the gas-phase reaction MoCl5 + SiF(OH)(OSiH3)2 → Mo(OSiF(OSiH3)2)Cl4 + HCl (second reactant: a molecular model of a silanol beside a fluoride; surface modeled: silica) was studied in ωB97M-V//ωB97X-D3(BJ) (remark: not checked against measurements), where its ΔH‡ (298 K, doublet path, vs. separated reactants) equals 0.1 kJ mol⁻¹. the gas-phase reaction Zr(NiPr2)4 → Zr(NHiPr)(NiPr2)3 + propene was studied in ωB97M(2)//PBE0-D3(BJ) (remark: not checked against measurements), where its one-step enthalpy of the transition state relative to the reactants at 298 K equals 271.7 kJ mol⁻¹. the gas-phase protolysis MoOF4 + HN(CH3)2 → MoO(N(CH3)2)F3 + HF was studied in PW6B95-D3(BJ)//ωB97X-D3(BJ) (remark: the same calculation in ωB97M-V missed its lab check on activation energies), where its singlet TS enthalpy relative to isolated reactants (T = 298 K) equals 24.1 kJ mol⁻¹. Within r2SCAN-D4//ωB97M-V, the gas-phase reaction Co(Me-amd)2 → CoH(Me-amd) + CH3NC(CH3)NCH2 (Me-amd: N,N'-dimethylacetamidinate) (remark: the same calculation in ωB97M-V missed its lab check on main-group barriers; the saddle lies below the separated products; a ground state's spin is unsure; a bond opens before this saddle, over an unknown barrier) is found to have an Eyring activation enthalpy at 298 K (single step) of 145.6 kJ mol⁻¹. the reaction GeCl4(g) + SiH4(g) → GeCl3SiH3(g) + HCl(g) was studied in ωB97M-V//ωB97X-D3(BJ) (remark: not checked against measurements), where its singlet TS enthalpy relative to isolated reactants (T = 298 K) equals 243.9 kJ mol⁻¹. Within r2SCAN-D4//ωB97X-D3(BJ), the gas-phase reaction CH3CH2SH + cyclo[CH2SiH2CH2SiH2] → CH3CH2SSiH2CH2SiH2CH3 (second reactant: a molecular model of a carbosilane ring of two Si; surface modeled: a low-k organosilicate) (remark: not checked against measurements) is found to have a singlet TS enthalpy relative to isolated reactants (T = 298 K) of 143.0 kJ mol⁻¹. Within CCSD(T)//PBE0-D3(BJ), the gas-phase reaction RuCp(dmpd) + NH3 → Ru(dmpd)(NH2) + CpH (dmpd: 2,4-dimethylpentadienyl) (remark: not checked against measurements; the saddle lies below the separated products; the barrier from the reactants' complex may be much higher) is found to have a one-step activation enthalpy at 298 K relative to the separated reactants of 190.4 kJ mol⁻¹. the gas-phase reaction WBr6 + H2O → WBr5(OH) + HBr was studied in PBE0-D3(BJ) (remark: not checked against measurements; the barrier from the reactants' complex may be much higher), where its one-step activation enthalpy at 298 K relative to the separated reactants equals 75.1 kJ mol⁻¹ and its ΔS‡ (298 K, 1 bar), one step, relative to separated reactants equals -134 J/(mol K). Within ωB97M-V//PBE0-D3(BJ), the gas-phase reaction PH2(NiPr2) → PH2(NHiPr) + propene (remark: not checked against measurements) is found to have a one-step enthalpy of the transition state relative to the reactants at 298 K of 282.4 kJ mol⁻¹, a ΔG^‡ for one step at 298 K, 1 bar of 282 kJ mol⁻¹, a ΔG^‡ for one step at 500 K, 1 bar of 281 kJ mol⁻¹ and a ΔG^‡ for one step at 700 K, 1 bar of 280 kJ mol⁻¹. the gas-phase reaction PH2Br → PH + HBr was studied in r2SCAN-D4//ωB97M-V (remark: not checked against measurements; the products need a change of spin), where its one-step enthalpy of the transition state relative to the reactants at 298 K equals 287.2 kJ mol⁻¹. the gas-phase ligand exchange MoO2(acac)2 + Si2H6 → MoH(O)2(acac) + CH3C(O)CHC(CH3)OSiH2SiH3 (acac: acetylacetonate) was studied in r2SCAN-D4//ωB97X-D3(BJ) (remark: not checked against measurements; part of the path wasn't followed, so the barrier may be higher), where its singlet TS enthalpy relative to isolated reactants (T = 298 K) equals 132.2 kJ mol⁻¹. the insertion channel of the gas-phase SiF2 + SiHCl3 reaction leading to SiHCl2SiClF2 was studied in PW6B95-D3(BJ)//ωB97X-D3(BJ) (remark: the same calculation in ωB97M-V missed its lab check on activation energies), where its singlet TS enthalpy relative to isolated reactants (T = 298 K) equals 54.8 kJ mol⁻¹. Within r2SCAN-D4//ωB97X-D3(BJ), the gas-phase abstraction Ru(EtCp)(dmpd) + CH3 → Ru(CH3C(CH2)CHC(CH2)CH2)(EtCp) + CH4 (dmpd: 2,4-dimethylpentadienyl) (remark: the same calculation in ωB97M-V missed its lab check on activation energies) is found to have a ΔH‡ (298 K, doublet path, vs. separated reactants) of 25.5 kJ mol⁻¹. Within r2SCAN-D4//PBE0-D3(BJ), the gas-phase reaction PH2(nPr) → PH3 + propene (remark: not checked against measurements) is found to have a one-step enthalpy of the transition state relative to the reactants at 298 K of 265.3 kJ mol⁻¹. Within ωB97M-V//ωB97X-D3(BJ), the gas-phase silylation TiBr4 + SiH2Cl2 → Ti(SiHCl2)Br3 + HBr (remark: not checked against measurements) is found to have a singlet TS enthalpy relative to isolated reactants (T = 298 K) of 192.2 kJ mol⁻¹. the gas-phase reaction Zr(OMe)3(OEt) → ZrH(OMe)3 + MeCHO was studied in ωB97M(2)//ωB97M-V (remark: not checked against measurements; the saddle lies below the separated products), where its one-step enthalpy of the transition state relative to the reactants at 298 K equals 202.6 kJ mol⁻¹. Within CCSD(T)//PBE0-D3(BJ), the gas-phase reaction Ta(NtBu)Et3 → Ta(NtBu)HEt2 + C2H4 (remark: not checked against measurements; the saddle lies below the separated products) is found to have a one-step enthalpy of the transition state relative to the reactants at 298 K of 113.8 kJ mol⁻¹. Within PW6B95-D3(BJ)//ωB97X-D3(BJ), the gas-phase reaction SiCl3(CH2CH2CH3) + Si(OH)(OSiH3)3 → Si(OSiH3)3(OSiCl2(CH2CH2CH3)) + HCl (second reactant: a molecular model of a lone silanol; surface modeled: silica) (remark: not checked against measurements; part of the path wasn't followed, so the barrier may be higher) is found to have a singlet TS enthalpy relative to isolated reactants (T = 298 K) of 41.2 kJ mol⁻¹. Within CCSD(T)//ωB97X-D3(BJ), the gas-phase ligand exchange SiCl4 + SiH2I2 → SiCl3I + SiH2ClI (remark: not checked against measurements; its basis overbinds saddles with such heavy atoms, so the barrier is probably too low) is found to have a singlet TS enthalpy relative to isolated reactants (T = 298 K) of 188.1 kJ mol⁻¹. Within PBE0-D3(BJ), the gas-phase reaction Rh(acac)3 → Rh(acac)2(CH3) + CH3C(O)CHCO (acac: acetylacetonate) (remark: the same calculation in ωB97M-V missed its lab check on main-group barriers; a bond opens before this saddle, over an unknown barrier) is found to have an Eyring activation enthalpy at 298 K (single step) of 240.2 kJ mol⁻¹ and an activation entropy of an individual reaction step at 298 K and 1 bar of 12 J/(mol K). the gas-phase oxidative addition Ir(hfac)(CO)2 + H2 → IrH2(hfac)(CO)2 (hfac: hexafluoroacetylacetonate) was studied in ωB97M-V//ωB97X-D3(BJ) (remark: this method missed its lab check on activation energies), where its singlet TS enthalpy relative to isolated reactants (T = 298 K) equals 83.5 kJ mol⁻¹. the gas-phase reaction Ga(NEt2) → Ga(NHEt) + C2H4 was studied in ωB97M-V//PBE0-D3(BJ) (remark: not checked against measurements; a lower saddle may have been missed), where its one-step enthalpy of the transition state relative to the reactants at 298 K equals 277.5 kJ mol⁻¹, its ΔG^‡ for one step at 298 K, 1 bar equals 275 kJ mol⁻¹, its ΔG^‡ for one step at 500 K, 1 bar equals 274 kJ mol⁻¹ and its ΔG^‡ for one step at 700 K, 1 bar equals 274 kJ mol⁻¹. the gas-phase ligand exchange MoH2Cp2 + SiH2I2 → MoHCp2I + SiH3I was studied in PW6B95-D3(BJ)//ωB97X-D3(BJ) (remark: not checked against measurements; part of the path wasn't followed, so the barrier may be higher), where its singlet TS enthalpy relative to isolated reactants (T = 298 K) equals 76.7 kJ mol⁻¹. the gas-phase reaction SiCl3OCH(CH2N(CH3)2)(CH3) → CH3N(CH3)CH2CHCH2 + SiCl3OH was studied in r2SCAN-D4//PBE0-D3(BJ) (remark: the same calculation in ωB97M-V missed its lab check on main-group barriers), where its Eyring activation enthalpy at 298 K (single step) equals 206.9 kJ mol⁻¹. Within PW6B95-D3(BJ)//ωB97X-D3(BJ), the gas-phase protolysis WCl6 + (CH3)2NNH2 → W(CH3N(CH3)NH)Cl5 + HCl (remark: the same calculation in ωB97M-V missed its lab check on activation energies) is found to have a singlet TS enthalpy relative to isolated reactants (T = 298 K) of 55.6 kJ mol⁻¹. the gas-phase reaction Ta(NtBu)(NMe2)3 → Ta(NtBu)H(NMe2)2 + MeN=CH2 was studied in CCSD(T)//PBE0-D3(BJ) (remark: not checked against measurements; the saddle lies below the separated products), where its one-step enthalpy of the transition state relative to the reactants at 298 K equals 180.9 kJ mol⁻¹. Within ωB97M(2)//PBE0-D3(BJ), the gas-phase reaction SeH(NHtBu) → Se + tBuNH2 (remark: not checked against measurements; the products need a change of spin) is found to have a one-step enthalpy of the transition state relative to the reactants at 298 K of 142.4 kJ mol⁻¹. the gas-phase reaction SiMe3(NEt2) + H2O → SiMe2(NEt2)(OH) + CH4 was studied in ωB97M-V//PBE0-D3(BJ) (remark: not checked against measurements; the barrier from the reactants' complex may be much higher), where its one-step activation enthalpy at 298 K relative to the separated reactants equals 183.2 kJ mol⁻¹, its single-step Gibbs energy of the transition state relative to separated reactants at 298 K and 1 bar equals 236 kJ mol⁻¹, its single-step Gibbs energy of the transition state relative to separated reactants at 500 K and 1 bar equals 271 kJ mol⁻¹ and its single-step Gibbs energy of the transition state relative to separated reactants at 700 K and 1 bar equals 306 kJ mol⁻¹. Within CCSD(T)//PBE0-D3(BJ), the gas-phase reaction GeH3(NiPr2) → GeH4 + iPrN=CMe2 (remark: not checked against measurements) is found to have a one-step enthalpy of the transition state relative to the reactants at 298 K of 302.1 kJ mol⁻¹. Within PBE0-D3(BJ), the gas-phase reaction In(iPr)Cl2 → InHCl2 + propene (remark: not checked against measurements) is found to have a one-step enthalpy of the transition state relative to the reactants at 298 K of 203.6 kJ mol⁻¹ and a one-step entropy change on activation at 298 K and 1 bar of -9 J/(mol K). the gas-phase reaction Sn(vinyl)Cl3 → SnHCl3 + C2H2 was studied in PBE0-D3(BJ) (remark: not checked against measurements), where its one-step enthalpy of the transition state relative to the reactants at 298 K equals 352.1 kJ mol⁻¹ and its one-step entropy change on activation at 298 K and 1 bar equals -3 J/(mol K). the gas-phase reaction SiEt4 + H2S → SiEt3(SH) + C2H6 was studied in ωB97M-V//PBE0-D3(BJ) (remark: not checked against measurements; the barrier from the reactants' complex may be much higher), where its one-step activation enthalpy at 298 K relative to the separated reactants equals 207.5 kJ mol⁻¹, its single-step Gibbs energy of the transition state relative to separated reactants at 298 K and 1 bar equals 252 kJ mol⁻¹, its single-step Gibbs energy of the transition state relative to separated reactants at 500 K and 1 bar equals 281 kJ mol⁻¹ and its single-step Gibbs energy of the transition state relative to separated reactants at 700 K and 1 bar equals 310 kJ mol⁻¹.